Computed values

According to r2SCAN on r2SCAN+rVV10 geometries, an F atom (in F4W; bonded to W; one of 3 alike) of reacted WF6 (split into F4W (on N and Si) and 2 × F (on Si)) on bare β-Si3N4(0001) (coverage 0.67 per nm²) (remark: the surface is metastable, as it has a lower form; other products may be lower) has a ground-state Bader charge of F of -0.56 e and a peak-to-peak variation of the initial-state fluorine 1s shift among like atoms of 0.16 eV.
According to r2SCAN, an In atom (bonded to 5 O; 3.63 Å from the defect) at an O vacancy holding two H (charge 0; as two H on metals; the missing O was bonded to 1 In, 2 Ga and 1 Zn; nearest metals Ga at 1.8 Å, Ga at 2.1 Å, In at 2.1 Å, Zn at 2.6 Å and Zn at 3.6 Å) in non-crystalline In–Ga–Zn oxide with [In]:[Ga]:[Zn] = 1:2:1 (remark: not checked against measurements; a learned potential made the glass; with the core hole its sign may differ) has an initial-state chemical shift of the In 1s binding energy from its mean in the defect-free film of 0.30 eV and a change in the atom's initial-state In 1s binding energy on introducing the defect of 0.01 eV.
At the ωB97M-V//ωB97X-D3(BJ) level, the gas-phase fragmentation of LaF₂⁺ to F⁺ and neutral LaF (remark: not checked against measurements; spin-contaminated) shows a reaction energy for dissociation at 0 K of 18.46 eV.
According to r2SCAN + Landauer transport, the Σ9 (11 11 -1)/(-1-11)[1-10] asymmetric tilt grain boundary in fcc Al (remark: this method missed its lab check) has a RA product of 0.432 fΩ m², a mean electron reflection probability for incidence from the (11 11 1̄) grain of 36.8 %, a mean electron reflection probability for incidence from the (1̄1̄1) grain of 38.0 % and a Landauer–Büttiker conductance per unit area of 0.8660 ×10¹⁵ S/m².
At the r2SCAN+rVV10 level, tetragonal (P42/nmc) HfO2 with uncompensated vacancies on 3.12% of the O sites (stress-free, Hf32O62 cell) shows an effective coordination number of hafnium of 6.4, a mean Hf bond length of 2.138 Å, an effective coordination number of oxygen of 3.3 and a mean O bond length of 2.138 Å.
According to PBEsol + Landauer transport, the (011) twin interface in C54-phase TiSi₂ (with a the shortest axis and c the longest) (remark: the same calculation in r2SCAN missed its lab check on pure metals' clean boundaries) has a RA product of 0.779 fΩ m², an average probability of electron reflection of 32.3 % and a Landauer–Büttiker conductance per unit area of 0.4142 ×10¹⁵ S/m².
According to HSE06 ΔSCF on r2SCAN+rVV10 geometries, a C atom (bonded to 2 C and N) of intact adsorbed aniline on fluorinated monoclinic HfO₂(1̄11) with a surface F density of 18.3 × 10¹⁴ cm⁻² (coverage 0.76 per nm²) (remark: its lab check passed, but had no case like this; the surface is metastable, as it has a lower form; a bond of the surface opens) has a C 1s core-level binding energy (CLBE, from the surface's pre-adsorption vacuum level, aligned to one measured peak) of 292.25 eV.
According to r2SCAN+rVV10, wurtzite ZnO alloyed with Sr at 25% of the cation sites (stress-free, one quasi-random Zn36Sr12O48 cell, single domain) (remark: this method missed its lab check; uncertain, as one strain is very soft) has a d33 piezoelectric coefficient of 23.9 pm/V, a d31 piezoelectric coefficient of -12.7 pm/V and a d15 piezoelectric coefficient of -25.3 pm/V.